First-principles data

Within r²SCAN, a (110) surface slab of Cd2As2O7 (~11 Å thick, outermost O replaced by Se) is found to have an electron affinity of 4.57 eV. Within r²SCAN, the (100) surface plane of Cd5SSe4 (space group No. 44) (t_film = 8.7 Å) is found to have an electron affinity of 4.20 eV. Within DFT-LDA, CrAlB3 (space group Cm) (remark: doubtful: it includes the strain energy of another functional's geometry) is found to have a formation energy of -0.13 eV per atom. The (11-20) surface plane of MoRu (space group No. 187) (t_film = 9.6 Å) was studied in GGA-PBEsol, where its surface energy equals 2.95 J/m². A neutral C vacancy (VC) in Hf4Al2CN (space group No. 164) (32 atoms per supercell, pure elements as reference) was studied in PET-OMat-S (machine-learned potential), where its formation energy equals 3.15 eV. Within GGA-PBEsol, a sheet of BaBiS2F is found to have an ionization energy of 5.31 eV. Within HSE, the (100) surface plane of SiGeO4 (space group No. 4) (t_film = 13.2 Å) is found to have an electron affinity of 5.11 eV. Within GGA-PBE, the (110) surface plane of Hf2PtCu (space group No. 123) (t_film = 7.0 Å) is found to have a density of states within about 0.2 eV of the Fermi level of 1.103 states/eV per atom. Within GGA-PBEsol, a neutral H interstitial defect (H_i) in IrCuAl4 (space group No. 166) (supercell size: 24 atoms) is found to have a density of states within about 0.4 eV of the Fermi level of 0.358 states/eV per atom. Within GGA-PBEsol, the (110) surface plane of Nb3MoCo2 (space group No. 42) (t_film = 4.2 Å) is found to have a mean distance to the nearest neighbour of 2.456 Å, a distance between the film's outermost nuclei of 2.918 Å and a shortest distance between two atoms of 2.411 Å. Within HSE06@PBE, the (001) surface plane of InSe (space group No. 58) (t_film = 12.4 Å) is found to have a calculated band gap of 1.66 eV. In the lab, bulk InSe (phase not stated) shows a band gap of 1.26 eV (bulk). The (11-20) surface plane of AgInTe2 (space group No. 160) (t_film = 6.6 Å) was studied in PW91, where its calculated smallest direct gap equals 0.570 eV. When bulk AgInTe2 (I-42d) is measured, the smallest direct gap is 1.12 eV (300 K, absorption).